Calculated properties

RPBE predicts that an N dangling bond (backed by two Si and one Ga) near the interface of Si3N4 on the polar faces of GaN (1.3 Å into the amorphous Si3N4 from interface 1, the Ga face, (0001), of GaN against Si3N4, total charge 0, reaction: N-H + H′2 → N-H′ + HH′) (remark: one path at one site in one model; an end point may not be fully relaxed; more than one step, with one saddle converged; not checked against measurements) has an energy of the activated complex (ref. charge-neutral passivated site alone and free H₂) of 2.76 eV.